Simulation summary

According to DFT (LDA), AlB2-type MnB<sub>2</sub> (remark: not the ground state) has a density of states within about 0.2 eV of the Fermi energy of 0.399 states/eV per atom, a mean Fermi speed of 4.122 10⁵ m/s, a spin polarisation near the Fermi level of -0.88 % and a maximum spin magnetic moment on a single atom of 1.850 Bohr magnetons. When MnB2 (P6/mmm) is measured, the ordered moment is 2.6 μB (for Mn, 77 K).
According to LDA (VWN), Nb<sub>7</sub>Ge in I4/mmm has a density of states within about 0.2 eV of the Fermi energy of 1.146 states/eV per atom.
At the r2SCAN+D3(BJ) level, NbZr<sub>2</sub>Se<sub>3</sub>Te<sub>2</sub>S in Cm shows a density of states within about 0.2 eV of the Fermi energy of 0.385 states/eV per atom.
According to DFT-r2SCAN, ordered Ta<sub>0.5</sub>Nb<sub>0.5</sub>W<sub>2</sub> in C2/m has a density of states within about 0.2 eV of the Fermi energy of 0.377 states/eV per atom.
At the DFT-PBEsol level, Nb4Si3 in I4/mmm shows a density of states within about 0.2 eV of the Fermi energy of 0.566 states/eV per atom.
At the vdW-DF-cx level, AuAgBr5 in C2/m (remark: doubtful: it relaxed to a cell whose proportions differ from the given one's by over 8%) shows a density of states within about 0.2 eV of the Fermi energy of 0.511 states/eV per atom.
According to DFT-PBEsol, Sc4SnTe4 in C2/m has a density of states within about 0.2 eV of the Fermi energy of 0.218 states/eV per atom.
According to HSEsol, Ti<sub>2</sub>BiSb<sub>3</sub> in Fmm2 ((001) biaxial strain, ε = -0.5%) has a density of states within about 0.2 eV of the Fermi energy of 0.210 states/eV per atom.
According to rVV10, CdMnSi in P4/nmm (remark: not the ground state) has a density of states within about 0.2 eV of the Fermi energy of 0.635 states/eV per atom, a spin polarisation near the Fermi level of -23.03 % and a maximum spin magnetic moment on a single atom of 1.865 Bohr magnetons.
According to DFT-PBEsol, MoWCoAl<sub>6</sub> in P2 has a density of states within about 0.2 eV of the Fermi energy of 0.529 states/eV per atom.
At the DFT (LDA) level, Zr<sub>2</sub>InN in P6<sub>3</sub>/mmc shows a density of states within about 0.2 eV of the Fermi energy of 0.406 states/eV per atom.
According to TM, MnAl in Pm-3m (+1.5% [111] uniaxial strain) has a density of states within about 0.2 eV of the Fermi energy of 0.973 states/eV per atom, a mean Fermi speed of 2.749 10⁵ m/s, a spin polarisation near the Fermi level of -81.48 %, a maximum spin magnetic moment on a single atom of 1.908 Bohr magnetons, a strain energy per atom of 1.901 meV atom⁻¹ and an applied uniaxial stress (σ > 0 for tension) of 4.490 GPa. In experiments on unstrained MnAl (τ, P4/mmm), the ordered moment is 1.94 μB (for Mn).
At the DFT-r2SCAN level, Y<sub>2</sub>Cd<sub>3</sub>Si<sub>2</sub> in C2/m (in the Y<sub>2</sub>Al<sub>3</sub>Si<sub>2</sub> lattice) shows a density of states within about 0.2 eV of the Fermi energy of 0.424 states/eV per atom, a VRH shear modulus G of 59.93 GPa, a Hill Young's modulus E<sub>H</sub> of 155.1 GPa, a Poisson's ratio (Voigt–Reuss–Hill average) of 0.294, an isotropic aggregate V<sub>P</sub> of 5.374 km/s and a shear sound speed (polycrystalline) of 2.901 km/s.
According to DFT-HSE06, TaNbIr in Fmmm has a density of states within about 0.2 eV of the Fermi energy of 0.655 states/eV per atom.
At the rev-vdW-DF2 level, YPt2B2C in I4/mmm (-2% uniaxial strain along [001]) shows a density of states within about 0.2 eV of the Fermi energy of 0.354 states/eV per atom.
At the SOGGA level, Ca<sub>6</sub>AlSnO<sub>2</sub> in Fm-3m ((001) biaxial strain, ε = +1.5%) shows a density of states within about 0.2 eV of the Fermi energy of 0.553 states/eV per atom, a strain energy per atom of 1.940 meV atom⁻¹ and an average in-plane stress (tensile positive) of 1.021 GPa.
According to vdW-DF-cx, Ta<sub>3</sub>Ti<sub>2</sub>W<sub>3</sub> in Immm (+0.8% [001] uniaxial strain) has a density of states within about 0.2 eV of the Fermi energy of 1.074 states/eV per atom.
At the r2SCAN+SOC level, FePt<sub>2</sub>Ni in P4/mmm shows a density of states within about 0.2 eV of the Fermi energy of 0.606 states/eV per atom, a maximum spin magnetic moment on a single atom of 3.432 Bohr magnetons and a maximum on-site orbital magnetic moment (absolute value) of 0.070 Bohr magnetons.
According to DFT-PBEsol, Sr<sub>2</sub>IrPt in R3m (in the Sr<sub>2</sub>IrNi lattice) has a density of states within about 0.2 eV of the Fermi energy of 0.983 states/eV per atom and a mean Fermi speed of 3.250 10⁵ m/s.
According to DFT-r2SCAN, Zr<sub>4</sub>MoN<sub>4</sub> in I4/m ((001) biaxial strain, ε = -1.5%) has a density of states within about 0.2 eV of the Fermi energy of 0.177 states/eV per atom, a strain energy per atom of 11.33 meV atom⁻¹ and an average in-plane stress (tensile positive) of -9.744 GPa.
According to LAK, ZrPdPtTl in F-43m has a density of states within about 0.2 eV of the Fermi energy of 0.591 states/eV per atom and a mean Fermi speed of 4.787 10⁵ m/s.
At the DFT (LDA) level, Pb<sub>2</sub>Hg<sub>2</sub>S<sub>3</sub>Te in Pmmm (in the Cd<sub>2</sub>Hg<sub>2</sub>S<sub>3</sub>Te lattice) shows a density of states within about 0.2 eV of the Fermi energy of 0.254 states/eV per atom.
According to DFT-PBEsol, PbIr<sub>2</sub>S<sub>6</sub> in P-31m has a density of states within about 0.2 eV of the Fermi energy of 0.931 states/eV per atom, a VRH shear modulus G of 23.91 GPa, a Hill Young's modulus E<sub>H</sub> of 65.10 GPa, an elastic constant C<sub>11</sub> of 145.2 GPa, an elastic constant C<sub>12</sub> of 88.96 GPa and an elastic constant C<sub>13</sub> of 59.53 GPa.
At the OFR2 level, Cr4CoNiB4 in Pmmm (-1% biaxial strain in the (100) plane) shows a density of states within about 0.2 eV of the Fermi energy of 0.673 states/eV per atom.
At the rVV10 level, TaNbO in P4mm shows a density of states within about 0.2 eV of the Fermi energy of 0.606 states/eV per atom, a VRH shear modulus G of 65.49 GPa, a Hill Young's modulus E<sub>H</sub> of 178.6 GPa, an elastic constant C<sub>11</sub> of 300.4 GPa, an elastic constant C<sub>12</sub> of 214.8 GPa and an elastic constant C<sub>13</sub> of 147.1 GPa.
According to DFT-PBEsol, Pd<sub>5</sub>SnPb in P4/mmm has a density of states within about 0.2 eV of the Fermi energy of 0.234 states/eV per atom.
At the DFT-HSE06 level, GaB2As2Sb in Imm2 (+0.5% biaxial strain in the (100) plane) shows a density of states within about 0.2 eV of the Fermi energy of 0.041 states/eV per atom.
According to DFT (LDA), Sr2CoPO6 in Fm-3m has a density of states within about 0.2 eV of the Fermi energy of 0.365 states/eV per atom, a spin polarisation near the Fermi level of -99.69 % and a maximum spin magnetic moment on a single atom of 2.759 Bohr magnetons.
According to SCAN, CuIn<sub>3</sub> in Pm-3m has a density of states within about 0.2 eV of the Fermi energy of 0.442 states/eV per atom and a mean Fermi speed of 12.59 10⁵ m/s.
At the MS2 level, NaCl-type HgO (8 GPa) shows a density of states within about 0.2 eV of the Fermi energy of 0.366 states/eV per atom and a mean Fermi speed of 3.329 10⁵ m/s.
According to DFT-r2SCAN, W<sub>3</sub>GeSi<sub>5</sub> in I4mm has a density of states within about 0.2 eV of the Fermi energy of 0.079 states/eV per atom.
According to DFT-HSE06, Ti<sub>2</sub>Cu<sub>3</sub> in I4/mmm ((001) biaxial strain, ε = -0.5%) has a density of states within about 0.2 eV of the Fermi energy of 0.382 states/eV per atom and a spin polarisation near the Fermi level of -18.45 %.